DFT results

## iPr-dad adsorbed on Si-terminated NiSi2(111), iPr-dad: 1,4-diisopropyl-1,4-diazabutadiene
rev-vdW-DF2 results
remark: this method missed its lab check on binding energies
adsorption Gibbs free energy ΔG_ads(T, p) at T = 200 °C and p = 10 Pa, harmonic approximation: -1.14 eV
adsorption Gibbs free energy ΔG_ads(T, p) at T = 300 °C and p = 10 Pa, harmonic approximation: -0.84 eV
adsorption Gibbs free energy ΔG_ads(T, p) at T = 400 °C and p = 10 Pa, harmonic approximation: -0.53 eV

## Σ67 (337)[1-10] symmetric tilt grain boundary in diamond-cubic Ge
r²SCAN results
remark: from thin grains and few k-points, so it can be tenths of an eV off; a lower structure may exist; may depend on the cell's size
energy of the highest occupied state relative to the bulk valence-band top: -0.27 eV
lowest unoccupied state energy referenced to the bulk conduction-band minimum: -0.09 eV

## H2F3⁻-induced Si–Si cleavage of Si(SiH3)F2-SiH3 in water (cluster model for Si), with 3 extra explicit water molecules and 1 M etchant, via an associative route
LC-ωPBE-D3(BJ)/SMD//B3LYP-D4 results
remark: this method missed its lab check; the change with temperature is unreliable; rough, as its top isn't a saddle
decadic logarithm of the Eyring–Polanyi rate per bond in s⁻¹ at 80 °C with etchant at 1 mol dm⁻³: -1.4

## gaseous acetonitrile (MeCN), C atom (bonded to 3 H and C), isolated molecule
r2SCAN ΔSCF on r2SCAN+rVV10 geometries results
carbon 1s ionisation energy referred to the vacuum level and calibrated against one measured line: 292.81 eV
C 1s binding energy shift relative to C bonded to 4 H in gas-phase CH4: 1.97 eV
initial-state contribution to the C 1s core-level shift relative to C bonded to 4 H in gas-phase CH4: 2.11 eV
electronic relaxation part of the carbon 1s XPS shift, referenced to C attached to 4 H in CH4 vapour: -0.14 eV

## otherwise adsorbate-free Si0.25Ge0.75(001) 2×1 surface, epitaxially strained to Si (−3.0%), reaction H* + H* → H2(g) (recombinative desorption) at neighbouring atoms of two dimers in one row (Si-H and Si-H), 2.36 nm² supercell
r2SCAN+rVV10 results
remark: not checked against measurements; a state with two lone dangling bonds may have a lower, spin-polarized form; one random arrangement of the alloy
reaction energy to the separated products: 1.76 eV
ΔE_rxn (adsorbed products, before desorption): 1.69 eV
product desorption energy: 0.06 eV

## amorphous SiO2 surface with 4.1 OH groups per nm², cell's unreacted O-H bonds (2, held in place) around the step O-H* + SiMe3(NMe2) → O-SiMe2(NMe2)* + CH4, 1.5 nm² surface cell
PBEsol Born charges results
remark: not checked against measurements; one small patch, and a learned potential made the glass; the product may have lower forms; rough, from few k-points
ΣI_IR of their stretches (after the step, E ∥ surface normal): 14 km/mol

## a free-standing (111) film of 5 cation layers cut from monoclinic (P21/c) ZrO2, with 4 × (O replaced by NH) on each face per 49 Å² cell
r2SCAN+rVV10 results
remark: the same calculation in HSE06 missed its lab check; sensitive to the arrangement of H; the k-mesh can miss a band edge
depth of the bulk valence band maximum below the average of the two surface vacuum levels: 5.60 eV

## orthorhombic Pca2₁ HfO2, ε_biax = +3%, (001) film, monodomain, axes: 1 long, 3 along P (P = 0 in fluorite)
GGA-PBEsol results
remark: not checked against measurements
C44: 83 GPa
C55: 56 GPa
C66: 95 GPa

## gas-phase dissociation Si(NEt2)2 → Si(NEt2) + NEt2
ωB97M-V//ωB97X-D3(BJ) results
remark: not checked against measurements
energy required to break the bond at T = 0 K: 3.53 eV

## amorphous 1:1:2 indium-gallium-zinc oxide, O atom (neighbours Zn at 1.95 Å (which has 4 O), In at 2.18 Å (4 O), In at 2.19 Å (6 O), In at 2.23 Å (5 O); 2.85 Å from the defect) at an O vacancy (charge +1; the missing O was bonded to 2 In and 2 Zn; nearest metals Zn at 1.9 Å, In at 2.0 Å, In at 2.5 Å, Zn at 3.0 Å and Ga at 3.4 Å)
LAK on r2SCAN geometries results
remark: not checked against measurements; a learned potential made the glass; this form is never the stable one in HSE06
A_iso(¹⁷O): -58.7 MHz
principal ¹⁷O hyperfine coupling constant of smallest magnitude: -49.2 MHz
principal ¹⁷O HFCC (middle in magnitude): -49.4 MHz
¹⁷O hyperfine tensor eigenvalue of greatest magnitude: -77.5 MHz

## adsorbed H2 on Mo(110) with preadsorbed F at 7.1 atoms/nm², supercell area of 1.12 nm²
optB88-vdW//rev-vdW-DF2 results
remark: the same calculation in rev-vdW-DF2 missed its lab check on clean surfaces; the layer rearranges into a higher form than its reference, and a lower one may exist
adsorption energy E_ads (negative = bound): -0.03 eV

## dissociation of adsorbed CH3CHC(O)CHCCC into adsorbed CH2CHC(O)CHCCC and H on Ir(211)
harmonic transition-state theory on r2SCAN+rVV10//rev-vdW-DF2 results
remark: the same calculation in rev-vdW-DF2 missed its lab check on barriers
base-10 logarithm of the forward reaction rate constant in s⁻¹ at 200 °C: 9.1
base-10 logarithm of the forward reaction rate constant in s⁻¹ at 300 °C: 9.7
base-10 logarithm of the forward reaction rate constant in s⁻¹ at 400 °C: 10.1
log10 of the site-normalized backward rate constant in s⁻¹ at unit coverages, 300 °C: 3.2

## amorphous HfF4, reaction Hf(C2H5)2* + F* + Zn(C2H5)2(g) → Hf(C2H5)3* + ZnF(C2H5)(g) at a top Hf atom (originally bonded to 6 F), 1.39 nm² supercell
r2SCAN+rVV10 results
remark: not checked against measurements; one site of one small amorphous model
reaction energy of the ligand uptake step: 1.63 eV

## amorphous In-Zn oxide (In:Zn = 1:3), O atom (neighbours In at 2.05 Å (which has 4 O), Zn at 2.12 Å (4 O), Zn at 2.14 Å (5 O), Zn at 2.19 Å (5 O); 2.74 Å from the defect) at an O vacancy (charge 0; the missing O was bonded to 1 In and 3 Zn; nearest metals In at 1.7 Å, Zn at 1.8 Å, Zn at 1.9 Å, Zn at 2.3 Å and Zn at 3.4 Å), 1 eV broadening, energy scale calibrated to ZnO's measured peak
LAK with a full core hole on r2SCAN geometries results
remark: not checked against measurements; a learned potential made the glass
cross section at the 1st of 4 maxima in the O K-edge NEXAFS spectrum: 0.84 Mb
cross section at the 2nd of 4 maxima in the O K-edge NEXAFS: 0.83 Mb
O K-edge XANES intensity at the top of peak 3 of 4 (as a cross section): 0.73 Mb
cross section at the 4th of 4 maxima in the O K-edge XANES: 0.32 Mb

## 4H-SiC, substitutional oxygen impurity at the carbon site adjacent to a substitutional oxygen impurity at the carbon site (O_{C}–O_{C}), 4H polytype, charge +1, spin 1/2, on the hexagonal site of C and the hexagonal site of C, about C1 symmetry, nucleus: Si with 1 O at 1.68 Å, 2 C at 1.87 to 1.88 Å and 1 Si at 2.36 Å, 3.06 Å from the atom with the most spin
HSE06 results
remark: this charge is never the stable one; the isotropic part lacks core polarization
²⁹Si isotropic hyperfine coupling constant: -54.3 MHz
anisotropic part b of the silicon-29 hyperfine interaction (where A∥ = a + 2b): -9.49 MHz

## layered hexagonal phase of ZnO with a magnesium cation fraction of 16.7%, constrained to stay flat, epitaxially strained to the (0001) plane of the wurtzite phase at -3% biaxial strain, single Zn40Mg8O48 SQS
HSE06 on r2SCAN+rVV10 geometries results
remark: not checked against measurements
relative energy with respect to the wurtzite film: 385.4 meV per formula unit